Simulation summary

Formula; Space group; Case; Functional; Remark; Result
Zn4Sn3GeN8; P1; at 15 GPa; HSE12s; -; calculated E_gap 2.37 eV
InCu5Sn2; Amm2, orthorhombic; -; MACE-MPA-0 (machine-learned potential); without LO-TO splitting; highest-frequency Γ mode without LO–TO splitting 183 cm⁻¹